Computed values

CaSnF6 (space group Fm-3m), point defect In_Sn, on 1 of 4 sublattice sites | BEEF-vdW (remark: doubtful: it includes the strain energy of another functional's geometry) | substitution energy: 3.56 eV
Ti2GeN (space group R-3m), point defect Ga_Ge, on 1 of 7 sublattice sites | DFT-PBEsol | substitution energy: -0.09 eV
HfSnPt2Se8 (space group P2/m), point defect Cr_Pt (site 2 of 2), on 1 of 4 sublattice sites | vdW-DF2 (remark: doubtful: it includes the strain energy of another functional's geometry) | substitution energy: -0.98 eV
Bi2Se3O10 (space group C2/c), point defect Al_Se (3-fold site), on 1 of 6 sublattice sites | DFT-HSE06 (remark: doubtful: it includes the strain energy of another functional's geometry) | substitution energy: -2.81 eV
Hf4GaGeC2 (space group P-6m2), F substituting for C, 1 in 8 | PET-MAD-S 1.6 (machine-learned potential) | substitution energy: -0.39 eV
CaGe2O5 (space group P-1), point defect As_O (site 1 of 5), on 1 of 20 sublattice sites | DFT-PBEsol | substitution energy: 6.54 eV
ordered Cd0.375Hg0.625Se (space group Pm), point defect Bi_Cd (site 1 of 3), on 1 of 6 sublattice sites | MS1 (remark: doubtful: it includes the strain energy of another functional's geometry) | substitution energy: 1.66 eV
Mg2SiO4 (space group Cmc21), point defect Ru_Si, on 1 of 6 sublattice sites | mBEEF (remark: doubtful: it includes the strain energy of another functional's geometry) | substitution energy: 5.18 eV
V3RhAu (space group I4mm), point defect Ag_Rh, on 1 of 5 sublattice sites | DFT-r2SCAN | substitution energy: 1.34 eV
TiMoMn4 (space group F-43m), point defect Nb_Ti, on 1 of 4 sublattice sites | DFT (LDA) (remark: doubtful: it includes the strain energy of another functional's geometry) | substitution energy: 0.39 eV
Ruddlesden-Popper Ba2SnO4 (space group I4/mmm), Pb substituting for Sn, 1 in 5 | DFT-PBEsol | substitution energy: 2.74 eV
CrMnRh4Al2 (space group P4/mmm), point defect Ni_Cr, on 1 of 4 sublattice sites | DFT-r2SCAN | substitution energy: 0.17 eV
Ti3Pd5 (space group P4/mmm), point defect Sn_Pd (next to 2 Pd and 8 Ti), on 1 of 20 sublattice sites | optPBE-vdW (remark: doubtful: it includes the strain energy of another functional's geometry) | substitution energy: 0.34 eV
MnCo2Sn (space group Fm-3m), point defect As_Mn, on 1 of 8 sublattice sites | DFT-r2SCAN | substitution energy: 1.32 eV
HfTi2Te6, V substituting for Ti in a sheet, 1 in 8 | DFT-HSE06 (remark: doubtful) | substitution energy: 0.56 eV
TiVS3 (space group P21/m), P substituting for S (4-fold site), 1 in 18 | DFT-r2SCAN | substitution energy: 1.41 eV